RPBE//r²SCAN+rVV10 run on (101) surface of α-cristobalite SiO2 with a single-silanol density of 4.9 nm⁻², etch step (*O)2SiCl2 + HCl(g) → (*O)SiCl3 + *OH (HCl breaking the Si-O back bond; once the site has reacted with 1 HCl), supercell cross-section 1.63 nm² (remark: not checked against measurements) finished: adsorption energy before reaction (negative if bound) = -0.10 eV, reaction energy (from the separated reactants to the product) = 1.09 eV, reaction energy (from the separated reactants to the product, at the best site found) = 0.19 eV
HSE06-D3(BJ)//r²SCAN+rVV10 with a CCSD(T) cluster correction run on otherwise H-terminated Si(001)-(2×1) with rebonded SB steps, reaction SiH3CH3(g) → SiH3* + CH3* (dissociative adsorption) at the two atoms of the upper terrace's last dimer (bare Si and bare Si), periodic surface cell, 4.73 nm² (remark: not checked against measurements; a bare dimer is flat rather than buckled in some state) finished: adsorption energy before reaction (negative if bound) = -0.23 eV, reaction energy (from the separated reactants to the product) = -2.23 eV
r²SCAN+rVV10 run on β-Si3N4(0001) slab with 6.0 NH2 and 6.0 NH surface sites per nm², reaction N-H* + Ti(OEt)4 → N-Ti(OEt)3* + EtOH (first ligand exchange), slab area 1.50 nm² per cell (remark: not checked against measurements) finished: adsorption energy before reaction (negative if bound) = -1.12 eV, reaction energy (from the separated reactants to the separated products) = 0.08 eV, reaction energy (from the separated reactants to the separated products, at the best site found) = -0.03 eV, reaction energy (from the separated reactants to the adsorbed products, before desorption) = -0.60 eV, desorption energy of the gaseous product = 0.68 eV
RPBE//r²SCAN+rVV10 run on otherwise H-covered Ge(001)-2×1, reaction GeH3Cl(g) → GeH3* + Cl* (dissociative adsorption) at the two atoms of one dimer (bare Ge and bare Ge), 2.56 nm² cell (remark: not checked against measurements) finished: adsorption energy before reaction (negative if bound) = 0.17 eV, reaction energy (from the separated reactants to the product) = -1.22 eV